We ran r2SCAN on Ca3Au8Bi (P3m1) and found that its cell volume per atom is 21.3 A^3/atom.
We ran r2SCAN on Ca2IrPd3Ga4 (P-4m2) and found that its cell volume per atom is 18.6 A^3/atom.
We ran r2SCAN+rVV10 on Fr2PoS2 (Cmc21) and found that its cell volume per atom is 36.9 A^3/atom.
We ran r2SCAN on GdTaSi (P4/nmm) and found that its cell volume per atom is 21.0 A^3/atom.